Simulation summary

| Crystal | Symmetry | Case | Theory | Remark | Result |
|---|---|---|---|---|---|
| Ca1 I1 N1 Sr1 | P-6m2 | - | PBEsol | - | harmonic average of the effective mass of holes over crystal directions 4.722 mₑ; isotropic shear modulus μ (Hill approximation) 30.81 GPa; Young's modulus (Voigt–Reuss–Hill average) 76.93 GPa; energy relative to the R-3m phase -1.65 meV atom⁻¹; Poisson's ratio (Hill) 0.249 |
| Cl2 Cr1 F2 K1 | P4/mmm | - | r2SCAN | not the ground state; doubtful | harmonic average of the effective mass of holes over crystal directions 2.994 mₑ |
| SnSSe | P63mc | - | LDA+SOC | - | harmonic average of the effective mass of holes over crystal directions 0.486 mₑ |
| cadmium metastannate | R-3c | - | PBEsol | - | harmonic average of the effective mass of holes over crystal directions 2.085 mₑ; isotropic shear modulus μ (Hill approximation) 68.48 GPa; Young's modulus (Voigt–Reuss–Hill average) 181.2 GPa; elastic constant C11 303.5 GPa; elastic constant C12 155.4 GPa |
| Cl6 Cs1 K4 Rb1 | C2/m | - | r2SCAN | doubtful | harmonic average of the effective mass of holes over crystal directions 1.826 mₑ |
| Pb1 S2 Sn1 | Amm2 | +2% biaxial (001) strain at constant perpendicular cell length | rVV10 | - | harmonic average of the effective mass of holes over crystal directions 0.246 mₑ; strain energy E_s 7.690 meV atom⁻¹; average in-plane stress (σ_xx + σ_yy)/2 (tensile > 0) 2.339 GPa |
| Ge1 S4 Se1 Sn4 | R3m | - | N12 | - | harmonic average of the effective mass of holes over crystal directions 0.276 mₑ |
| Zn4SSe3 | Pmm2 | - | r2SCAN | - | harmonic average of the effective mass of holes over crystal directions 0.344 mₑ |
| Na2 S1 Se1 | P63mc | (10-10) biaxial strain, ε = -1.6% | r2SCAN | - | harmonic average of the effective mass of holes over crystal directions 0.801 mₑ; strain energy E_s 2.182 meV atom⁻¹; average in-plane stress (σ_xx + σ_yy)/2 (tensile > 0) -0.895 GPa |
| Ge3 Mg4 Se5 Te2 | R3m | (0001) biaxial strain, ε = -3% | PBEsol | - | harmonic average of the effective mass of holes over crystal directions 0.426 mₑ; strain energy E_s 15.13 meV atom⁻¹; average in-plane stress (σ_xx + σ_yy)/2 (tensile > 0) -3.713 GPa |
| Ag2 Cd1 S2 Se2 Si1 | C2 | +1.6% [010] uniaxial strain | r2SCAN | - | harmonic average of the effective mass of holes over crystal directions 1.043 mₑ; strain energy E_s 0.537 meV atom⁻¹; tension-positive uniaxial stress 0.479 GPa |
| Ba1 Na2 Nb2 O7 | I4/mmm | - | LDA | - | harmonic average of the effective mass of holes over crystal directions 1.753 mₑ |
| K2HgGeSe4 | I-42m | - | PBEsol | doubtful | harmonic average of the effective mass of holes over crystal directions 1.000 mₑ |
| As2 Mn3 O8 | P-1 | - | r2SCAN | not the ground state | harmonic average of the effective mass of holes over crystal directions 1.923 mₑ; max. atomic spin moment m_s 4.325 μB |
| Au1 Ge1 In1 S2 Se2 | C2 | +1.6% [100] uniaxial strain | PBEsol | doubtful | harmonic average of the effective mass of holes over crystal directions 1.103 mₑ |
| Al2 As5 B4 N1 | Cm | - | TASK | - | harmonic average of the effective mass of holes over crystal directions 0.305 mₑ |